LaIn3, (111) film, about 8 Å thick by rev-vdW-DF2 => WF 3.71 eV
CoNiCu, (100) film, about 12 Å thick ({0001} on the underlying hexagonal axes), with Ir for the outermost Co by DFT (PBEsol) => WF 5.73 eV